{"compound": "hydroxylated (101) face of α-cristobalite SiO2 with 4.9 OH nm⁻² present as single silanols", "system": "band of the Si-O stretch of OH bonded to Hf and Si (one mode per cell) at the reacting site before the step Hf-O-H* + SiMe3(NMe2) → Hf-O-SiMe3* + HNMe2 (earlier: HfCl4 binds at O-H and loses Cl as HCl, then H2O replaces the grafted group's Cl with OH, releasing HCl (three times)), 1.6 nm² cell", "method": "rev-vdW-DF2", "remark": "such values missed their lab check in r2SCAN+rVV10", "harmonic frequency [cm-1]": 819}